rev-vdW-DF2 gives Rh(c-CH2CH2CHCHCH2CHCHCH)* → Rh* + c-CH2CH2CHCHCH2CHCHCH* on Rh(100) (remark: DFT didn't follow the whole path) a dTS(Rh-C), breaking bond of 2.96 Å, a ν_imag of the transition state (magnitude, slab frozen) of 81 cm⁻¹, a net charge on the adsorbate at the saddle point (Bader partitioning) of -0.24 e and a ZPE correction to Ea,fwd of -0.02 eV.